[DFT (PBEsol)] TaZr₂C₂N (space group #156): DOS near EF (about ±0.2 eV) = 0.300 states/eV per atom, isotropic shear modulus μ (Hill approximation) = 182.5 GPa, polycrystalline Young's modulus (Hill) = 447.6 GPa, elastic stiffness coefficient c11 = 506.8 GPa, elastic stiffness coefficient c12 = 142.1 GPa, elastic stiffness coefficient c13 = 170.7 GPa